First-principles data

crystal, system, theory, remark, result
"Ni interstitial defect in hydrogenated amorphous silicon nitride with excess Si (SiN:H, 13 at.% H)", "for q = 0, averaged over cells with only the lowest-energy site of each counted", HSE06 on r²SCAN geometries, not checked against measurements; the glass is a bond-switching model; the glass settled further in some cells, solution energy referenced to the isolated Ni atom -2.72 eV
gas-phase dissociative electron attachment e⁻ + Sn(iPr)(NMe2) → Sn(iPr) + NMe2⁻, -, CCSD(T)//ωB97X-D3(BJ), not checked against measurements, thermochemical threshold at 0 K 2.33 eV